Q: What does transition-state theory on HSE06-D3(BJ)//r2SCAN+rVV10 with a ωB97M-V cluster correction give for the etch step (*Ge)GeH(OH)2 → *GeH + Ge(OH)2(g) (Ge(OH)2 leaving) on H-terminated Ge(111) (one H per surface Ge atom) (A$_{cell}$ = 1.25 nm²) (remark: r2SCAN+rVV10 missed its lab check on barriers)?
A: The log10 of the rate constant of crossing the barrier in s⁻¹ (25 °C) is -20.3, the log10 of the rate constant of crossing the barrier in s⁻¹ (250 °C) is -5.8 and the log10 of the rate constant of crossing the barrier in s⁻¹ (600 °C) is 2.0.

Task: estimate the r2SCAN+rVV10 result for Pd(111) + 11.4 O/nm² (adsorbed on the bare surface) (0.79 nm² slab cell) (remark: a rebuilt layer, which a real surface needn't reach; its electronic state is in doubt; r2SCAN+rVV10's magnetism here may be an artefact; this method missed its lab check on level shifts).
Answer: work function 6.36 eV and change in work function from the unmodified surface 1.10 eV

Task: estimate the DFT (PBEsol) result for V$_{\mathrm{Ni}}$-mediated Ga$_{\mathrm{Ni}}$ diffusion in Ni (nickel) (Fm-3m) (path: the lowest for long-range travel).
Answer: migration barrier 1.29 eV

Task: estimate the DFT (PBEsol) result for the band of the bend of CH bonded to two C and Ru (the 5th highest in wavenumber of 5 such; one mode per cell) at the reacting site after the step Si-H* + Ru(EtCp)(dmpd) → Si-Ru(EtCp)* + Hdmpd (dmpd = 2,4-dimethylpentadienyl) on H-passivated Si(100)-2×1 surface made up of H–Si–Si–H dimers (1.2 nm² per periodic cell) (remark: not checked against measurements; the product may have lower forms).
Answer: infrared intensity (per cell, field normal to the surface) 5.3 km/mol

Q: What does ωB97M-V/C-PCM//B3LYP-D4 give for wet-chemical scission of the indium silicate model compound In(OH)$_2$(H$_2$O)–OSi(OH)$_3$ at its In–O bond by aqueous H$_2$O$_2$ along a pathway that conserves the O–O bond (pathway with the entering group first bound to the metal, at 1 M etchant with 3 more explicit waters) (remark: this method missed its lab check; includes the metal's uptake of water; the metal may hold too few waters; forms with a further bridge, which can be much lower, were left out)?
A: The Gibbs energy of the reactant complex relative to the separated reactants (25 °C) is -43.6 kJ/mol, the Gibbs energy of the first transition state relative to the separated reactants (In-O forms, 25 °C) is -22.0 kJ/mol, the Gibbs energy of the first intermediate relative to the separated reactants (with the bond whole and a new group other than water on the metal, 25 °C) is -28.9 kJ/mol, the Gibbs energy of the second transition state relative to the separated reactants (2 H transfers, 25 °C) is -18.6 kJ/mol, the Gibbs energy of the second intermediate relative to the separated reactants (with the bond whole and a new group other than water on the metal, 25 °C) is -31.6 kJ/mol and the Gibbs energy of the third transition state relative to the separated reactants (2 H transfers, 25 °C) is -6.9 kJ/mol.

Q: What does RPBE ΔSCF on r2SCAN+rVV10 geometries give for a C atom (in C2H3O; bonded to O and C, and to O of the surface) of reacted acetic acid (split into C2H3O (on O and Pt) and OH (on Pt)) on O-covered Pt(111) (0.25 ML, fcc sites, 2×2) (θ = 0.94 nm⁻²) (remark: not checked against measurements; other products may be lower)?
A: The core-level C 1s binding-energy shift (relative to C bonded to 2 O and C in gaseous AcOH, after adding the adsorbate-free surface's work function) is -2.58 eV.

Q: What does r2SCAN meta-GGA give for an additional zirconium atom in the amorphous Si$_3$N$_4$ matrix (charge state +3, E$_F$ at midgap, averaged over the lowest-energy site of each cell) (remark: not checked against measurements; a learned potential made the glass; the guest binds to a flaw of the glass in some cells)?
A: The solution energy (against bulk Zr) is 1.65 eV and the solution energy (against a free Zr atom) is -4.01 eV.

Task: estimate the r2SCAN on PBEsol geometries result for randomly distributed W_Rh substitutional defects in RhAl (rhodium aluminide) (Pm-3m) (Rh-site fraction 12%, overall site fraction 6.1/100).
Answer: density of states at the Fermi level 0.27 states/(eV atom)

Q: What does r2SCAN+rVV10 give for the removal of one surface atom as MoBr2(g) on initially bare Mo(100), after adsorbing 15.2 Br per nm² (0.79 nm² cell) (remark: not checked against measurements; a rebuilt layer, which a real surface needn't reach; an upper bound; r2SCAN+rVV10's magnetism here may be an artefact)?
A: The removal energy (at the easiest site found, with any ligands taken from the surface) is 3.34 eV.

Task: estimate the transition-state theory on r2SCAN+rVV10 with PBEsol's prefactor result for a single chromium adatom at the B-type step edge, with its triangular microfacet, on hafnium (0001) (remark: this method missed its lab check on barriers; the slab's magnetism may be an artefact; the prefactor is assumed, and may be tenfold off).
Answer: rate per path of descending the step by exchange (25 °C) 1.7 s⁻¹, rate per path of descending the step by exchange (100 °C) 440 s⁻¹, rate per path of descending the step by exchange (250 °C) 250000 s⁻¹ and rate per path of descending the step by exchange (400 °C) 8.5e+06 s⁻¹

Task: estimate the LAK on r2SCAN geometries result for an O atom (bonded to 2 In and 2 Zn; 2.29 Å from the defect) at interstitial H (charge +1; as a hydroxyl; nearest metals Zn at 2.4 Å, Zn at 2.4 Å, Zn at 2.5 Å, Zn at 2.6 Å and In at 2.8 Å) in amorphous In-Zn-O with In:Zn = 1:2 (remark: such values missed their lab check; a learned potential made the glass).
Answer: quadrupole coupling C_Q of ¹⁷O 1.57 MHz

Task: estimate the r2SCAN meta-GGA result for a Zn atom (bonded to 4 O at 1.92 to 2.05 Å) in amorphous In-Ga-Zn oxide (In:Ga:Zn = 2:1:3) (defect-free, quenched sample 6) (remark: such values missed their lab check; a learned potential made the glass).
Answer: quadrupole coupling C_Q of ⁶⁷Zn 15.0 MHz and field-gradient asymmetry η 0.21

Q: What does HSE06 hybrid DFT give for interstitial fluorine next to a sulfur-on-oxygen substitution in alpha-quartz silicon dioxide (P3$_2$21) (lowest-energy configuration for each charge state) (remark: not checked against measurements)?
A: The relaxation volume (charge +1, Fermi level at the valence band top) is 22.5 Å³, the relaxation volume (charge +1, Fermi level at the conduction band bottom) is 39.3 Å³, the slope of the formation energy with tensile biaxial strain in the (001) plane (charge +1, Fermi level at the valence band top) is -75 meV/%, the slope of the formation energy with tensile strain under uniaxial stress along [100] (charge +1, Fermi level at the valence band top, minimum over orientations) is -50 meV/% and the slope of the formation energy with tensile strain under uniaxial stress along [100] (charge +1, Fermi level at the valence band top, maximum over orientations) is -17 meV/%.

Task: estimate the r2SCAN+rVV10 on r2SCAN geometries result for decohesion between adjacent (100) planes in ZnTe (zinc telluride) (F-43m) (stepped cut, 6.12 × 6.12 Å cell) (remark: not checked against measurements; the clean faces are a reconstruction, which may need heat to form; may depend on the slab's thickness).
Answer: relaxed work of separation (both faces together, for the lowest structure found in r2SCAN) 1.129 J/m²

Q: What does ωB97X-D3(BJ) give for gas-phase abstraction from Si(OCH$_3$)$_4$ by atomic bromine to form Si(OCH$_2$)(OCH$_3$)$_3$ and HBr?
A: The Br-H distance (new bond in the second product) is 1.42 Å, the Br-H Mayer bond order (new bond in the second product) is 0.99 and the Hirshfeld charge on the Br in the second product is -0.10 e.

Task: estimate the RPBE//rev-vdW-DF2 result for the reaction TiCp2* + H* → Ti(Cp)* + CpH* on Si-terminated TiSi(210) (axes b < c < a) (remark: this method puts whole depositions too far uphill; the surface itself rearranges).
Answer: reaction energy (each species adsorbed separately) 0.27 eV

Task: estimate the DD-PBE0 result for Cl on O's site in amorphous Ga-Zn oxide (Ga:Zn = 5:1) (at an O site originally bonded to Ga at 1.79 Å, Ga at 1.88 Å, Ga at 1.91 Å, Fermi level at the conduction band minimum, against ½Cl2 and ½O2) (remark: a learned potential made the glass; not checked against measurements; one site in one model; the ion has left its site, so it's more like an interstitial near a neutral vacancy).
Answer: formation energy (charge -1) 1.54 eV

Q: What does r2SCAN+rVV10 give for a vacant O site at the 180° domain wall lying in the (010) plane of the polar o-phase (Pca2₁) of HfO$_2$ (with the tetragonal pattern reversed and the polar layers in register, which is locally Pbca, at -2% biaxial strain across the polar axis, charge +2, defect at (0.25, 0.75, 0.25) of the non-polar parent's cell, 3-fold O site, one defect per 52 Å² of wall, wall moving with oxygen crossing the cation plane) (remark: not checked against measurements; uncorrected for its images' field, which can attract the wall)?
A: The barrier for the wall to step through the defect (easier direction) is 0.907 eV, the barrier for the wall to step through the defect (harder direction) is 1.009 eV, the highest overall climb for the wall to pass the defect (easier direction) is 1.069 eV and the highest overall climb for the wall to pass the defect (harder direction) is 1.069 eV.

Q: What does r2SCAN ΔSCF on r2SCAN+rVV10 geometries give for a surface Zr atom (bonded to 6 O, and to Cl of the adsorbate; 1.3 Å below the adsorbate-free surface's top heavy atom; one of 2 alike) beside intact adsorbed BCl3 on clean m-ZrO$_2$(-111) (θ = 0.75 nm⁻²) (remark: its lab check passed, but had no case like this; less sure for a transition metal in a compound)?
A: The core-level Zr 3d5/2 binding-energy shift (relative to the substrate's own line) is 0.07 eV, the initial-state part of the Zr 3d5/2 shift (relative to the substrate's own line) is 0.06 eV and the final-state (screening) part of the Zr 3d5/2 shift (relative to the substrate's own line) is 0.01 eV.

Q: What does r2SCAN-D4//ωB97X-D3(BJ) give for the gas-phase ion-pair formation e⁻ + Pt(CO)2(NMe3) → Pt(CO)2⁻ + NMe3⁺ + e⁻ (remark: not checked against measurements)?
A: The thermochemical threshold energy at 0 K is 7.05 eV.

Q: What does CCSD(T)//ωB97X-D3(BJ) give for the gas-phase ion-pair formation e⁻ + GaMe(NHtBu) → GaMe⁺ + NHtBu⁻ + e⁻ (remark: not checked against measurements)?
A: The thermochemical threshold energy at 0 K is 8.98 eV.

Task: estimate the optB88-vdW on rev-vdW-DF2 geometries result for an ordered monolayer of the thiol C6H5F9S (R-SH → RS* + ½ H2, R = 1H,1H,2H,2H-perfluorohexyl) on clean NiAl(110) (coverage 2.89 molecules nm⁻², 1 per surface cell) (remark: not checked against measurements; noisy by about 0.05 eV).
Answer: work function of the uncoated surface 4.89 eV

Q: What does LAK with a full core hole on r2SCAN geometries give for an O atom (neighbours Ga at 1.77 Å (which has 4 O), Zn at 1.89 Å (3 O), Zn at 1.97 Å (4 O); 2.94 Å from the defect) at an O vacancy (charge +2; the missing O was bonded to 3 Ga; nearest metals Ga at 2.3 Å, Ga at 2.3 Å, Ga at 2.9 Å, Zn at 3.0 Å and Ga at 3.0 Å) in a-InGaZnO (In:Ga:Zn = 1:4:1) (remark: such values missed their lab check; a learned potential made the glass; includes a lasting rearrangement of the glass)?
A: The shift of the onset of the O K-edge absorption (relative to the same atom without the defect) is -0.24 eV and the shift of the centroid of the O K-edge absorption (relative to the same atom without the defect) is 0.22 eV.

Q: What does ωB97M-V/SMD//B3LYP-D4 give for the aqueous cleavage of the Sn-O bond of Sn(OH)3-OIn(OH)2(H2O) (a cluster model of an oxide of In, Ga, Zn or Sn, such as IGZO or ITO) by HF with H3O⁺ (pathway with the new ligand coordinating to the metal first, 3 additional explicit waters, preformed etchant complex at 1 mol/L) (remark: this method missed its lab check; includes the metal's uptake of water; the metal may hold too few waters; forms with a further bridge, which can be much lower, were left out)?
A: The Gibbs energy of the first intermediate relative to the separated reactants (with the bond whole and a new group other than water on the metal, 25 °C) is -186.0 kJ/mol, the Gibbs energy of the second intermediate relative to the separated reactants (with the bond whole and a new group other than water on the metal, 25 °C) is -136.2 kJ/mol, the Gibbs energy of the third transition state relative to the separated reactants (Sn-O breaks, 25 °C) is -135.2 kJ/mol and the Gibbs energy of the product complex relative to the separated reactants (25 °C) is -164.2 kJ/mol.